DFT results

| formula | system | method | remark | result |
|---|---|---|---|---|
| gas-phase reaction V(NEt2)4 → VH(NEt2)3 + EtN=CHMe | - | PBE0-D3(BJ) | - | modulus of the imaginary harmonic frequency of the transition structure 193 cm⁻¹; C···H separation in the TS structure for the bond undergoing scission 1.884 angstrom; V···N separation in the TS structure for the bond undergoing scission 2.434 angstrom; r‡(V···H), forming 1.716 angstrom |
| gas-phase reaction GeCl3(OEt) → GeHCl3 + MeCHO | - | PBE0-D3(BJ) | - | modulus of the imaginary harmonic frequency of the transition structure 575 cm⁻¹; C···H separation in the TS structure for the bond undergoing scission 1.775 angstrom; Ge···O separation in the TS structure for the bond undergoing scission 2.025 angstrom; r‡(Ge···H), forming 1.642 angstrom |
| gas-phase reaction Te(NHMe)2 → TeH(NHMe) + HN=CH2 | - | PBE0-D3(BJ) | - | modulus of the imaginary harmonic frequency of the transition structure 721 cm⁻¹; C···H separation in the TS structure for the bond undergoing scission 1.376 angstrom; Te···N separation in the TS structure for the bond undergoing scission 2.571 angstrom; r‡(Te···H), forming 1.921 angstrom |
| the gas-phase reaction Sc(OiPr)3 → ScH(OiPr)2 + Me2CO | - | PBE0-D3(BJ) | - | modulus of the imaginary harmonic frequency of the transition structure 79 cm⁻¹; C···H separation in the TS structure for the bond undergoing scission 2.584 angstrom; Sc···O separation in the TS structure for the bond undergoing scission 2.152 angstrom; r‡(Sc···H), forming 1.891 angstrom |
| gas-phase reaction Al(OEt)3 + H2S → Al(OEt)2(SH) + EtOH | - | PBE0-D3(BJ) | - | modulus of the imaginary harmonic frequency of the transition structure 656 cm⁻¹; S···H separation in the TS structure for the bond undergoing scission 1.511 angstrom; Al···O separation in the TS structure for the bond undergoing scission 1.784 angstrom; r‡(O···H), forming 1.407 angstrom; r‡(Al···S), forming 2.445 angstrom |
| gas-phase reaction Ga(acac)3 + HF → GaF(acac)2 + Hacac | acac: acetylacetonato | PBE0-D3(BJ) | - | modulus of the imaginary harmonic frequency of the transition structure 216 cm⁻¹; F···H separation in the TS structure for the bond undergoing scission 1.075 angstrom; Ga···O separation in the TS structure for the bond undergoing scission 2.045 angstrom; r‡(O···H), forming 1.279 angstrom; r‡(Ga···F), forming 2.169 angstrom |
| gas-phase reaction Sn(NEtMe)4 → Sn(NHMe)(NEtMe)3 + C2H4 | - | PBE0-D3(BJ) | - | modulus of the imaginary harmonic frequency of the transition structure 1053 cm⁻¹; C···H separation in the TS structure for the bond undergoing scission 1.707 angstrom; N···C separation in the TS structure for the bond undergoing scission 1.547 angstrom; r‡(N···H), forming 1.149 angstrom |
| gas-phase reaction Ru(acac)3 + H2O → Ru(OH)(acac)2 + Hacac | acac: acetylacetonato | PBE0-D3(BJ) | - | modulus of the imaginary harmonic frequency of the transition structure 984 cm⁻¹; O···H separation in the TS structure for the bond undergoing scission 1.343 angstrom; Ru···O separation in the TS structure for the bond undergoing scission 2.116 angstrom; r‡(O···H), forming 1.139 angstrom; r‡(Ru···O), forming 1.992 angstrom |
| gas-phase reaction AlBr3 + HF → AlFBr2 + HBr | - | PBE0-D3(BJ) | - | modulus of the imaginary harmonic frequency of the transition structure 562 cm⁻¹; F···H separation in the TS structure for the bond undergoing scission 1.299 angstrom; Al···Br separation in the TS structure for the bond undergoing scission 2.500 angstrom; r‡(Br···H), forming 1.605 angstrom; r‡(Al···F), forming 1.763 angstrom |
| the gas-phase reaction Mo(NEt2)4 → MoH(NEt2)3 + EtN=CHMe | - | PBE0-D3(BJ) | - | modulus of the imaginary harmonic frequency of the transition structure 609 cm⁻¹; C···H separation in the TS structure for the bond undergoing scission 1.691 angstrom; Mo···N separation in the TS structure for the bond undergoing scission 1.956 angstrom; r‡(Mo···H), forming 1.717 angstrom |
| gas-phase reaction GaCl2(NEt2) → GaHCl2 + EtN=CHMe | - | PBE0-D3(BJ) | - | modulus of the imaginary harmonic frequency of the transition structure 734 cm⁻¹; C···H separation in the TS structure for the bond undergoing scission 1.646 angstrom; Ga···N separation in the TS structure for the bond undergoing scission 1.967 angstrom; r‡(Ga···H), forming 1.698 angstrom |
| gas-phase reaction ZrCl3(OiPr) → ZrHCl3 + Me2CO | - | PBE0-D3(BJ) | a structure keeps a stray imaginary mode | modulus of the imaginary harmonic frequency of the transition structure 80 cm⁻¹; C···H separation in the TS structure for the bond undergoing scission 2.400 angstrom; Zr···O separation in the TS structure for the bond undergoing scission 2.215 angstrom; r‡(Zr···H), forming 1.859 angstrom |
| the gas-phase reaction GeI4 + H2S → GeI3(SH) + HI | - | PBE0-D3(BJ) | - | modulus of the imaginary harmonic frequency of the transition structure 194 cm⁻¹; S···H separation in the TS structure for the bond undergoing scission 1.455 angstrom; Ge···I separation in the TS structure for the bond undergoing scission 3.074 angstrom; r‡(I···H), forming 2.140 angstrom; r‡(Ge···S), forming 2.402 angstrom |
| the gas-phase reaction HfCp2Me2 + HF → HfCp2MeF + CH4 | - | PBE0-D3(BJ) | - | modulus of the imaginary harmonic frequency of the transition structure 224 cm⁻¹; F···H separation in the TS structure for the bond undergoing scission 1.045 angstrom; Hf···C separation in the TS structure for the bond undergoing scission 2.399 angstrom; r‡(C···H), forming 1.523 angstrom; r‡(Hf···F), forming 2.562 angstrom |
| gas-phase reaction Sn(OtBu)4 → Sn(OH)(OtBu)3 + Me2C=CH2 | - | PBE0-D3(BJ) | - | modulus of the imaginary harmonic frequency of the transition structure 1450 cm⁻¹; C···H separation in the TS structure for the bond undergoing scission 1.274 angstrom; O···C separation in the TS structure for the bond undergoing scission 2.140 angstrom; r‡(O···H), forming 1.366 angstrom |
| gas-phase reaction SiH3(NsBu2) → SiH2 + HNsBu2 | - | PBE0-D3(BJ) | - | modulus of the imaginary harmonic frequency of the transition structure 1543 cm⁻¹; Si···H separation in the TS structure for the bond undergoing scission 1.599 angstrom; Si···N separation in the TS structure for the bond undergoing scission 1.878 angstrom; r‡(N···H), forming 1.402 angstrom |
| the gas-phase reaction InH2(NHMe) → InH + MeNH2 | - | PBE0-D3(BJ) | - | modulus of the imaginary harmonic frequency of the transition structure 1256 cm⁻¹; In···H separation in the TS structure for the bond undergoing scission 1.792 angstrom; In···N separation in the TS structure for the bond undergoing scission 2.201 angstrom; r‡(N···H), forming 1.639 angstrom |
| gas-phase reaction Ti(NMe2)3(OEt) → Ti(NMe2)3(OH) + C2H4 | - | PBE0-D3(BJ) | - | modulus of the imaginary harmonic frequency of the transition structure 1836 cm⁻¹; C···H separation in the TS structure for the bond undergoing scission 1.485 angstrom; O···C separation in the TS structure for the bond undergoing scission 1.770 angstrom; r‡(O···H), forming 1.187 angstrom |
| gas-phase reaction VO(OiPr)3 → V(O)H(OiPr)2 + Me2CO | - | PBE0-D3(BJ) | - | modulus of the imaginary harmonic frequency of the transition structure 190 cm⁻¹; C···H separation in the TS structure for the bond undergoing scission 1.971 angstrom; V···O separation in the TS structure for the bond undergoing scission 2.229 angstrom; r‡(V···H), forming 1.673 angstrom |
| gas-phase reaction La(NEt2)3 → LaH(NEt2)2 + EtN=CHMe | - | PBE0-D3(BJ) | - | modulus of the imaginary harmonic frequency of the transition structure 149 cm⁻¹; C···H separation in the TS structure for the bond undergoing scission 2.507 angstrom; La···N separation in the TS structure for the bond undergoing scission 2.590 angstrom; r‡(La···H), forming 2.207 angstrom |
| gas-phase reaction RhCp(cod) + H2 → RhH(cod) + CpH | cod: 1,5-cyclooctadiene | PBE0-D3(BJ) | - | modulus of the imaginary harmonic frequency of the transition structure 1091 cm⁻¹; interatomic distance of the breaking hydrogen-hydrogen bond in the transition structure 1.213 angstrom; Rh···C separation in the TS structure for the bond undergoing scission 2.710 angstrom; r‡(C···H), forming 1.432 angstrom; r‡(Rh···H), forming 1.618 angstrom |
| gas-phase reaction BCl2(NHEt) → BHCl2 + HN=CHMe | - | PBE0-D3(BJ) | - | modulus of the imaginary harmonic frequency of the transition structure 374 cm⁻¹; C···H separation in the TS structure for the bond undergoing scission 1.829 angstrom; B···N separation in the TS structure for the bond undergoing scission 1.604 angstrom; r‡(B···H), forming 1.258 angstrom |
| gas-phase reaction TeH(OEt) → Te + EtOH | - | PBE0-D3(BJ) | - | modulus of the imaginary harmonic frequency of the transition structure 1486 cm⁻¹; Te···H separation in the TS structure for the bond undergoing scission 1.753 angstrom; Te···O separation in the TS structure for the bond undergoing scission 2.144 angstrom; r‡(O···H), forming 1.393 angstrom |
| gas-phase reaction Ga(NMe2)3 + H2O → Ga(NMe2)2(OH) + HNMe2 | - | PBE0-D3(BJ) | - | modulus of the imaginary harmonic frequency of the transition structure 838 cm⁻¹; O···H separation in the TS structure for the bond undergoing scission 1.143 angstrom; Ga···N separation in the TS structure for the bond undergoing scission 1.965 angstrom; r‡(N···H), forming 1.396 angstrom; r‡(Ga···O), forming 2.073 angstrom |